Calculated properties

Crystal & Space group & System & Theory & Result \\
\hline
Ga6Sb4AsP & Cm & - & PET-MAD-S 1.6 (machine-learned potential) & cell volume per atom 26.2 Å3/atom \\
ordered Sn0.4Ge0.6 & Cm & In-on-Ge substitution (site 6 of 6), substituted fraction x = 1/18 & optB88-vdW & average DOS within approximately ±0.4 eV of the Fermi level 0.137 states/eV per atom \\
ordered Sc0.5In0.5N & Pmmn & - & LDA & reciprocal of the direction-averaged inverse hole effective mass 0.570 m₀ \\
Au2In3Sn & R3m & (11-20) surface, 4.6 Å thick layer & PBEsol & work function φ 4.29 eV \\
RuCoSi2 & P2_1 & - & PET-OMat-S (machine-learned potential) & formation energy -0.59 eV per atom \\
BaNCSCl & P2_1/m & - & PBEsol & theoretical widest gap in the density of states around E_F 3.945 eV; theoretical ε(lowest unoccupied) − ε(highest occupied) 3.945 eV \\
TiTa2W3 & P2/m & (100) surface, 11.2 Å thick layer & PBEsol & theoretical energy gap 0.00 eV \\
TiTaSi4 & Amm2 & - & PBEsol & formation energy -0.52 eV per atom \\